First-principles data

[ωB97M-V//ωB97X-D3(BJ)] the gas-phase dissociative ionization e⁻ + FeCp(OH) → FeCp + OH⁺ + 2 e⁻ (remark: not checked against measurements; a ground state's spin is unsure): 0 K thermochemical threshold energy = 17.60 eV